decomposition of adsorbed CCHCH(O)CHCCC to adsorbed CCHCH(O)CHCC and adsorbed atomic carbon on the Ru(10-11) surface | optB88-vdW//rev-vdW-DF2 (remark: the same calculation in rev-vdW-DF2 missed its lab check) | activation energy from the adsorbed reactant: 1.43 eV
amorphous In-Ga-Zn oxide (In:Ga:Zn = 5:1:3), In atom (bonded to 5 O at 2.10 to 2.15 Å), defect-free, quenched sample 1 | r²SCAN with semicore states (remark: such values missed their lab check, which had only other elements; a learned potential made the glass) | ¹¹⁵In NQCC (C_Q): -162 MHz
gas-phase reaction Si(CH3)3(OCH3) + C6H5OH → Si(CH3)3(OC6H5) + CH3OH, second reactant: a molecular model of a phenolic hydroxyl; surface modeled: an oxidised carbon mask, or a resist | ωB97X-D3(BJ) | ΔS_rxn at 298 K and 1 bar: -17.4 J/(mol K) | reaction zero-point energy change ΔE_ZPE: -0.9 kJ mol⁻¹
a free-standing (001) film of 6 cation layers cut from tetragonal (P42/nmc) ZrO2, indexed on a 3.6 × 3.6 × 5.2 Å cell, with 2 × (O replaced by NH) on each face per 26 Å² cell | one-shot HSE06 on r²SCAN+rVV10 orbitals and geometries (remark: not checked against measurements; sensitive to the arrangement of H; the k-mesh can miss a band edge) | E_ea relative to the bulk conduction-band edge (mean of both sides): 1.08 eV
SiHI2 adsorbed on Ni/Si-terminated NiSi(111) precovered with 1.9 (Cp) per nm², 1.54 nm² cell | optB88-vdW//rev-vdW-DF2 (remark: the same calculation in rev-vdW-DF2 missed its lab check on clean surfaces) | reaction energy to form it from the gases HI, SiH4 and H2: -3.01 eV
cubic HfN (space group Fm-3m, cubic), randomly distributed substitutional W on Hf sites, 2.9 per 100 lattice sites, or 6% of the Hf sites | DFT-PBEsol | DOS at E_F: 0.29 states/(eV atom)
gaseous HOCH2CH2OH, name: ethylene glycol | binary-encounter-Bethe (BEB) theory on Hartree-Fock orbitals with an ωB97M-V threshold (remark: not checked against measurements) | electron-impact TICS at 100 eV: 8.44 Å² | electron-impact TICS at 200 eV: 7.10 Å² | electron-impact TICS at 500 eV: 4.35 Å² | electron-impact TICS at 1000 eV: 2.68 Å²
cubic Ge (space group Fd-3m, cubic), As replacing Ge at the coherent twin interface with (111) twin plane, charge 0, with its carrier, as in a heavily doped crystal | HSE06 on r²SCAN geometries (VASP) (remark: not checked against measurements; the cell has little or no gap) | ΔE_seg (site adjacent to the fault plane, nearest position, negative = segregation favored): -0.037 eV
Rh(111) with 9.1 F/nm² on the terrace, etch step *RhF2 + *F → RhF3(g) (the Rh is an adatom, and takes F from the terrace), 0.99 nm² cell | rev-vdW-DF2//r²SCAN+rVV10 (remark: not checked against measurements; its electronic state is in doubt; r2SCAN+rVV10's magnetism here may be an artefact) | ΔE_rxn (to adsorbed products): 0.03 eV | ΔE_r to the lowest-energy adsorbed product found: -0.39 eV
the reaction CoCp(CO)2* + H* → Co(CO)2* + CpH* on Si-terminated CoSi2(111) | rev-vdW-DF2 (remark: this method puts whole depositions too far uphill) | reaction energy relative to isolated adsorbed species, without coadsorbate interactions: -1.03 eV
bare W(110), reaction MoCl5 → MoCl4* + Cl* at a full inhibitor layer of 2,2,6,6-tetramethyl-3,5-heptanedione (enol) (bound by Hthd → C11H19O2* + ½ H2; 1.3 per nm²), less one molecule per cell,, 1.48 nm² cell, gas at 10 Pa | transition-state theory on r²SCAN+rVV10 (remark: not checked against measurements; an unconfirmed saddle; other bonds change too; with estimated vibrations) | log10 of the rate constant of the reverse reaction in s⁻¹ at 400 °C: 6.2
gas-phase dissociation Ru(MeCp)(NH2)⁻ → Ru(MeCp) + NH2⁻ | ωB97M-V//ωB97X-D3(BJ) (remark: not checked against measurements) | dissociation energy at 0 K: 3.46 eV
amorphous SiO2 with 4.1 OH/nm², trimethylindium adsorbed on a full inhibitor layer of (dimethylamino)trimethylsilane (bound by SiMe3(NMe2) + H* → SiC3H9* + C2H7N; 2.8 per nm²), less one molecule per cell,, 1.45 nm² cell | transition-state theory on r²SCAN+rVV10 (remark: not checked against measurements; one patch of a glass that a learned potential made; the slab has a lower form; with estimated vibrations) | Arrhenius activation energy for molecular desorption (250 °C): 0.70 eV | log10 of the frequency factor for molecular desorption in s⁻¹ at 250 °C: 19.2 | decadic logarithm of the molecular desorption rate constant in s⁻¹ at 150 °C: 10.8 | decadic logarithm of the molecular desorption rate constant in s⁻¹ at 250 °C: 12.4
gas-phase ligand exchange ScCp2Cl + BH3 → ScHCp2 + BH2Cl | ωB97X-D3(BJ) | ΔS_rxn at 298 K and 1 bar: 11.9 J/(mol K) | reaction zero-point energy change ΔE_ZPE: -3.4 kJ mol⁻¹
cubic PbTe (space group Fm-3m, cubic), glide on (111) with slip vector 1/2[1-10] | HSE06 on r²SCAN geometries (remark: not checked against measurements; the crystal is soft or unstable, so it depends on the cell's height) | γ_us (normal relaxation only): 408 mJ/m²
the reaction Co(CH2CHCH2)* + O* → Co* + CH2CHCH2O* on Co(0001) | optB88-vdW//rev-vdW-DF2 (remark: the same calculation in rev-vdW-DF2 missed its lab check; the saddle is only one stage's, and another may be higher; DFT didn't follow the whole path) | reaction barrier referenced to the separately adsorbed reactants: 1.57 eV
(001) facet of SnF4, ligand transfer F* + SiCl4 → Cl* + SiFCl3, which hands Cl to a top Sn atom (originally bonded to 6 F), 1.65 nm² cell | transition-state theory on r²SCAN+rVV10 (remark: this method missed its lab check on barriers) | log10 of the rate per empty site in s⁻¹ for gas-phase reactant at 1 Torr crossing the barrier at 150 °C: -7.9 | log10 of the rate per empty site in s⁻¹ for gas-phase reactant at 1 Torr crossing the barrier at 250 °C: -6.3 | log10 of the rate per empty site in s⁻¹ for gas-phase reactant at 1 Torr crossing the barrier at 350 °C: -5.2 | log10 of the rate constant (s⁻¹) from the adsorbed state at 150 °C: -0.3 | log10 of the rate constant (s⁻¹) from the adsorbed state at 250 °C: 2.0 | log10 of the rate constant (s⁻¹) from the adsorbed state at 350 °C: 3.5
pristine (0001) facet of α-phase Al2O3, C atom (in C3H9OSi; bonded to 3 H and Si; one of 2 alike) of reacted SiMe3(OMe) (split into C3H9OSi (on Al and O) and CH3 (on Al)), coverage 0.73 per nm² | HSE06 ΔSCF on r²SCAN+rVV10 geometries (remark: not checked against measurements; other products may be lower) | core-level C 1s binding-energy shift (relative to C bonded to 3 H and Si in gaseous SiMe3(OMe)): -0.36 eV
pair of neutral Co and Au atoms in vacuum, lowest electronic state found | scalar-relativistic r²SCAN | ΔE from the lowest to the next-lowest electronic configuration found at R = 0.6 Å: 0.43 eV | ΔE from the lowest to the next-lowest electronic configuration found at R = 0.7 Å: 0.22 eV | ΔE from the lowest to the next-lowest electronic configuration found at R = 0.8 Å: 0.16 eV | ΔE from the lowest to the next-lowest electronic configuration found at R = 0.9 Å: 0.06 eV | ΔE from the lowest to the next-lowest electronic configuration found at R = 1 Å: 0.07 eV | ΔE from the lowest to the next-lowest electronic configuration found at R = 1.1 Å: 0.02 eV
amorphous indium gallium zinc oxide with an atomic ratio of In:Ga:Zn = 1:2:1, O atom (neighbours Ga at 1.89 Å (which has 5 O), In at 2.10 Å (5 O), In at 2.18 Å (6 O)), defect-free, quenched sample 2, 1 eV broadening, energy scale calibrated to ZnO's measured peak | r²SCAN with a full core hole (remark: not checked against measurements; a learned potential made the glass) | cross section at the 1st of 3 maxima in the O K-edge NEXAFS spectrum: 1.22 Mb | cross section at the 2nd of 3 maxima in the O K-edge NEXAFS: 0.68 Mb | absolute height of the 3rd of 3 oxygen K-edge absorption peaks: 0.58 Mb
H-precovered InN(0001), reaction GaH(g) + H* → GaH2* (insertion in a surface bond) at a surface In atom, H on three top atoms in four, 1.30 nm² cell | transition-state theory on r²SCAN+rVV10 (remark: not checked against measurements) | log10 of the rate constant in s⁻¹ from the adsorbed state at 400 °C: 5.5 | log10 of the rate constant in s⁻¹ from the adsorbed state at 550 °C: 6.8 | log10 of the rate constant in s⁻¹ from the adsorbed state at 700 °C: 7.7
the reaction SiHCH3* → CH3* + SiH* on Cu(111) | optB88-vdW//rev-vdW-DF2 (remark: the same calculation in rev-vdW-DF2 missed its lab check) | activation energy from the adsorbed reactant: 1.17 eV
Zn at the Σ5 (210)[001] symmetric tilt grain boundary in fcc Ir, substituting for Ir, 3.03 solute atoms per nm² | DFT-r2SCAN | shortest Zn–Ir interatomic distance: 2.41 angstrom | net Bader charge of the Zn solute atom: 0.60 e | segregation-induced normal expansion of the grain boundary, relative to the undecorated boundary: -0.07 angstrom
β-Si3N4(0001) surface with OH and NH densities of 6.0 and 6.0 nm⁻², respectively, reaction O-H* + MoCp2H2 → O-MoH(C5H5)2* + H2 (MoCp2H2 = bis(cyclopentadienyl)dihydridomolybdenum), 1.50 nm² cell, gas at 10 Pa | transition-state theory on r²SCAN+rVV10 (remark: this method missed its lab check on sticking probabilities; the slab has a lower form; with estimated vibrations) | log10 of net reaction events per site per second at 150 °C, disregarding competing reactions: -10.7 | log10 of net reaction events per site per second at 250 °C, disregarding competing reactions: -8.7 | log10 of net reaction events per site per second at 350 °C, disregarding competing reactions: -7.3 | log10 of net reaction events per site per second at 450 °C, disregarding competing reactions: -6.2
Si(100)-(2×1) with one Si–OH and one Si–H per dimer and all Si–OH sites along the same edge of the row, (dimethylamino)trimethylsilane adsorbed, 1.18 nm² cell | r²SCAN+rVV10 | dipole moment change per cell upon adsorption (positive end outward = positive): 0.33 e Å | zero-point vibrational energy correction to E_ads: 0.03 eV | adsorption entropy ΔS_ads at 250 °C and 1 bar, harmonic approximation: -188 J/(mol K)
rutile TiO2 with 1 Bi for Ti and 1 Ta for Ti in 8 formula units, lowest arrangement found, stress-free, space group Cm, the ideal rutile cell's axes a ≤ b | PBEsol on r²SCAN+rVV10 geometries (remark: not checked against measurements) | ⟨Z*_aa⟩ of Bi: 4.89 e | site-averaged b-axis Born effective charge of bismuth: 4.90 e | average dynamical effective charge of bismuth in the c direction: 6.04 e | ⟨Z*_aa⟩ of Ti: 5.72 e | site-averaged b-axis Born effective charge of titanium: 5.72 e | average dynamical effective charge of titanium in the c direction: 6.72 e
decomposition step of surface-bound cyclic C(CCH)CCHCHCH to cyclic C(CC)CCHCHCH plus adsorbed H on Al/Ni-terminated NiAl(110) | RPBE//rev-vdW-DF2 (remark: not checked against measurements) | reaction energy relative to isolated adsorbed species, without coadsorbate interactions: 0.32 eV
amorphous HfO2 with 6.7 OH/nm², reaction O-H* + Hf(NMe2)4 → O-Hf(NMe2)3* + HNMe2 (Hf(NMe2)4 = tetrakis(dimethylamido)hafnium) at a full inhibitor layer of methoxytrimethylsilane (bound by SiMe3(OMe) + H* → SiC3H9* + CH4O; 2.5 per nm²), less one molecule per cell,, 1.19 nm² cell, gas at 10 Pa | transition-state theory on ωB97M-V//r²SCAN+rVV10 (remark: not checked against measurements; from a constrained structure, not a true saddle; one patch of a glass that a learned potential made; with estimated vibrations) | log10 of net reaction events per site per second at 150 °C, disregarding competing reactions: 4.1 | log10 of net reaction events per site per second at 250 °C, disregarding competing reactions: 4.1 | log10 of net reaction events per site per second at 350 °C, disregarding competing reactions: 4.0
uncovered (110) face of molybdenum, C atom (in C3H9Si; bonded to 3 H and Si, and to Mo of the surface; one of 2 alike) of the adsorbed product of the step SiMe3(NMe2) → SiMe3* + NMe2*, coverage 0.89 per nm² | r²SCAN ΔSCF on r²SCAN+rVV10 geometries (remark: its lab check passed, but had no case like this; the product may have lower forms) | C 1s BE (vs. E_F, one-point calibration to experiment): 284.01 eV
the gas-phase ion-pair formation e⁻ + n-C4H10 → CH3CHCH2CH3⁺ + H⁻ + e⁻, parent molecule: butane | r²SCAN-D4//ωB97X-D3(BJ) (remark: not checked against measurements) | 0 K thermochemical threshold energy: 10.48 eV
aqueous conversion of [Pb(C3H2O4)(H2O)3] (seesaw, singlet, ligand bound by 1 carboxyl O) to [Pb(C3H2O4)(H2O)2] (seesaw, singlet, ligand bound by 2 carboxyl O), balanced by liquid water; ligand, in any protonation state: malonate | ωB97M-V/SMD//B3LYP-D4 with 12 explicit outer waters and a learned potential's vibrations (remark: not checked against measurements; unsure by about 10 kJ/mol) | standard Gibbs energy change (ΔG°, 25 °C): 15.0 kJ mol⁻¹
amorphous InGaZnO4 cooled from the melt at 270 K/ps, O atom (bonded to 2 In and 1 Zn; 3.89 Å from the defect) at interstitial H (charge +1; as a hydroxyl; nearest metals Zn at 2.2 Å, Ga at 2.4 Å, Zn at 2.6 Å, Zn at 2.7 Å and In at 2.7 Å) | DFT-r2SCAN (remark: not checked against measurements; a learned potential made the glass; without the cell's charged background, about 0.2 eV higher per unit of positive charge; with the core hole its sign may differ) | ΔE_B(O 1s, initial state) with respect to the pristine-film O average: 0.00 eV | initial-state contribution to the O 1s binding energy shift, referenced to the same atom with no defect present: 0.02 eV